Computed values

DFT (LDA) gives RbZnAs in P63/mmc, #194 a me* of 0.04 mₑ. DFT-r2SCAN predicts that BaScPd2Ga2 in P-3m1, #164 has a density of states within about 0.2 eV of the Fermi energy of 0.708 states/eV per atom, a free-carrier plasma energy averaged over all directions of 3.790 eV, an in-plane Drude plasma frequency of 4.357 eV, a direction-averaged ρλ of 15.76 10⁻¹⁶ Ω m², an ab-plane ρ × λ of 12.70 10⁻¹⁶ Ω m² and a ρλ along the c-axis of 30.43 10⁻¹⁶ Ω m². DFT-PBEsol gives Mg4S2SeTe in Cm, #8 (remark: without LO-TO splitting) a highest-frequency Γ mode without LO–TO splitting of 327 cm⁻¹. SOGGA gives CoCrO3 in R-3, #148 a maximum local spin moment of 2.548 μB.